| Crystal | Space group | Case | Method | Lowest optical phonon at the zone centre (negative if imaginary) [cm⁻¹] |
|---|---|---|---|---|
| Ag₂Zn₂TeO₆ | C2/m | at p = 4 GPa | DFT (r2SCAN) | 40.93 |